Simulation summary

Calculations on ScGeSbTe3Se (space group #6) with PBE (remark: doubtful: it includes the strain energy of another functional's geometry) yield an energy of mixing ΔE_mix (reference states: ScGeSbTe4 and ScGeSbSe4, both in space group R3m) of 8.165 meV/atom. Calculations on Sc2Ge2Sb2Te3Se5 (space group Pm) with PBE (remark: doubtful: it includes the strain energy of another functional's geometry) yield an energy of mixing ΔE_mix (reference states: ScGeSbTe4 and ScGeSbSe4, both in space group R3m) of -2.396 meV/atom.